First-principles data

- first TS in the B-N bond-breaking reaction of OH⁻(aq) with the SiBN model cluster B(OH)$_{2}$-NHSiH$_{3}$, 3 further explicit waters, etchant at 1 mol/L, associative path; at this point: B-O forms and H transfer: ωB97M-V/SMD//B3LYP-D4 Wiberg bond index of the B–N bond to the leaving group 0.91, partial charge on the central B from IAO population analysis 0.85 e, IAO-derived partial atomic charge on the N being displaced -1.05 e, B-O Wiberg bond order (forming bond) 0.34
- second transition state in the aqueous cleavage of the B-N bond of B(OH)2-NHB(NH2)2 (a cluster model of boron nitride) by HF, 3 further explicit waters, etchant at 1 mol/L, associative path; at this point: B-N breaks: ωB97M-V/SMD//B3LYP-D4 Wiberg bond index of the B–N bond to the leaving group 0.21, partial charge on the central B from IAO population analysis 0.99 e, IAO-derived partial atomic charge on the N being displaced -0.79 e
- the fourth transition state in the aqueous cleavage of the B-N bond of B(OH)2-NHB(NH2)2 (a cluster model of boron nitride) by F⁻, 3 further explicit waters, etchant at 1 mol/L, associative path; at this point: B-N breaks: ωB97M-V/SMD//B3LYP-D4 Wiberg bond index of the B–N bond to the leaving group 0.28, partial charge on the central B from IAO population analysis 0.90 e, IAO-derived partial atomic charge on the N being displaced -0.78 e
- first intermediate in the aqueous cleavage of the B-N bond of B(OH)2-NHSiH3 (a cluster model of SiBN) by F⁻, 3 further explicit waters, etchant at 1 mol/L, associative path; at this point: adduct: ωB97M-V/SMD//B3LYP-D4 Wiberg bond index of the B–N bond to the leaving group 0.81, partial charge on the central B from IAO population analysis 0.89 e, IAO-derived partial atomic charge on the N being displaced -1.04 e, Wiberg bond order (WBO) of the new boron–fluorine bond 0.66
- first intermediate in the aqueous cleavage of the B-N bond of B(OH)2-NHBH2 (a cluster model of boron nitride) by acid hydrolysis with H3O⁺, 3 further explicit waters, etchant at 1 mol/L, associative path; at this point: adduct: ωB97M-V/SMD//B3LYP-D4 Wiberg bond index of the B–N bond to the leaving group 0.83, partial charge on the central B from IAO population analysis 0.88 e, IAO-derived partial atomic charge on the N being displaced -0.81 e
- second intermediate in the aqueous cleavage of the B-N bond of B(NH2)(OH)-NHB(NH2)2 (a cluster model of boron nitride) by acid hydrolysis with H3O⁺, 3 further explicit waters, etchant at 1 mol/L, associative path; at this point: adduct: ωB97M-V/SMD//B3LYP-D4 Wiberg bond index of the B–N bond to the leaving group 0.81, partial charge on the central B from IAO population analysis 0.83 e, IAO-derived partial atomic charge on the N being displaced -0.85 e
- the third transition state in the aqueous cleavage of the B-N bond of B(OH)2-NHBH2 (a cluster model of boron nitride) by water (helped by H3PO4), 3 further explicit waters, etchant at 1 mol/L, associative path; at this point: B-N breaks: ωB97M-V/SMD//B3LYP-D4 Wiberg bond index of the B–N bond to the leaving group 0.30, partial charge on the central B from IAO population analysis 0.93 e, IAO-derived partial atomic charge on the N being displaced -0.76 e
- second TS in the aqueous B-N bond-breaking reaction between H$_{3}$PO$_{4}$ and the B(OH)$_{2}$-NHSiH$_{3}$ cluster model of SiBN, 3 further explicit waters, etchant at 1 mol/L, associative path; at this point: B-N breaks: ωB97M-V/SMD//B3LYP-D4 Wiberg bond index of the B–N bond to the leaving group 0.18, partial charge on the central B from IAO population analysis 0.92 e, IAO-derived partial atomic charge on the N being displaced -0.97 e
- third intermediate in the aqueous cleavage of the B-N bond of B(OH)2-NHBH2 (a cluster model of boron nitride) by H3PO4, 3 further explicit waters, etchant at 1 mol/L, associative path; at this point: adduct: ωB97M-V/SMD//B3LYP-D4 Wiberg bond index of the B–N bond to the leaving group 0.51, partial charge on the central B from IAO population analysis 0.87 e, IAO-derived partial atomic charge on the N being displaced -0.75 e
- third transition state in the aqueous cleavage of the B-N bond of B(OH)2-NHBH2 (a cluster model of boron nitride) by HF2⁻, 3 further explicit waters, etchant at 1 mol/L, associative path; at this point: B-N breaks: ωB97M-V/SMD//B3LYP-D4 Wiberg bond index of the B–N bond to the leaving group 0.36, partial charge on the central B from IAO population analysis 0.96 e, IAO-derived partial atomic charge on the N being displaced -0.78 e
- second transition state in the aqueous cleavage of the B-N bond of B(OH)2-NHBH2 (a cluster model of boron nitride) by H3PO4, 3 further explicit waters, etchant at 1 mol/L, associative path; at this point: H transfer: ωB97M-V/SMD//B3LYP-D4 Wiberg bond index of the B–N bond to the leaving group 0.78, partial charge on the central B from IAO population analysis 0.85 e, IAO-derived partial atomic charge on the N being displaced -0.83 e
- the first transition state in the aqueous cleavage of the B-N bond of B(OH)2-NHSiH3 (a cluster model of SiBN) by HF2⁻, 3 further explicit waters, etchant at 1 mol/L, associative path; at this point: B-F forms and H transfer: ωB97M-V/SMD//B3LYP-D4 Wiberg bond index of the B–N bond to the leaving group 0.98, partial charge on the central B from IAO population analysis 0.86 e, IAO-derived partial atomic charge on the N being displaced -1.03 e, B-F Wiberg bond order (forming bond) 0.26
- second intermediate in the aqueous cleavage of the B-N bond of B(OH)2-NHBH2 (a cluster model of boron nitride) by HF with H3O⁺, 3 further explicit waters, etchant at 1 mol/L, its parts already together, associative path; at this point: adduct: ωB97M-V/SMD//B3LYP-D4 Wiberg bond index of the B–N bond to the leaving group 0.82, partial charge on the central B from IAO population analysis 0.95 e, IAO-derived partial atomic charge on the N being displaced -0.82 e, Wiberg bond order (WBO) of the new boron–fluorine bond 0.74
- third intermediate in the aqueous cleavage of the B-N bond of B(OH)2-NHB(NH2)2 (a cluster model of boron nitride) by F⁻, 3 further explicit waters, etchant at 1 mol/L, associative path; at this point: adduct: ωB97M-V/SMD//B3LYP-D4 Wiberg bond index of the B–N bond to the leaving group 0.52, partial charge on the central B from IAO population analysis 0.89 e, IAO-derived partial atomic charge on the N being displaced -0.73 e, Wiberg bond order (WBO) of the new boron–fluorine bond 0.66
- the intermediate in the aqueous cleavage of the B-N bond of B(OH)2-NHSiH3 (a cluster model of SiBN) by H3PO4, 3 further explicit waters, etchant at 1 mol/L, associative path; at this point: adduct: ωB97M-V/SMD//B3LYP-D4 Wiberg bond index of the B–N bond to the leaving group 0.59, partial charge on the central B from IAO population analysis 0.86 e, IAO-derived partial atomic charge on the N being displaced -0.85 e
- first intermediate in the aqueous cleavage of the B-N bond of B(NH2)(OH)-NHB(NH2)2 (a cluster model of boron nitride) by HF with H3O⁺, 3 further explicit waters, etchant at 1 mol/L, its parts already together, associative path; at this point: adduct: ωB97M-V/SMD//B3LYP-D4 Wiberg bond index of the B–N bond to the leaving group 0.81, partial charge on the central B from IAO population analysis 0.91 e, IAO-derived partial atomic charge on the N being displaced -0.87 e, Wiberg bond order (WBO) of the new boron–fluorine bond 0.70
- the second intermediate in the aqueous cleavage of the B-N bond of B(OH)2-NHB(NH2)2 (a cluster model of boron nitride) by H3PO4, 3 further explicit waters, etchant at 1 mol/L, associative path; at this point: adduct: ωB97M-V/SMD//B3LYP-D4 Wiberg bond index of the B–N bond to the leaving group 0.58, partial charge on the central B from IAO population analysis 0.87 e, IAO-derived partial atomic charge on the N being displaced -0.74 e